Calculated properties

PBEsol molecular dynamics run on WS2 monolayer, one impact of a neutral 5 eV Cl atom, incidence along the surface normal, lateral distance 0.49 Å to an S at the top and 1.42 Å to a W 1.6 Å below the top, slab temperature 0 K (remark: not checked against measurements; one trajectory, not a mean) finished: final translational energy E_f of scattered Cl = 0.77 eV, Cl energy retention on reflection = 15.5 %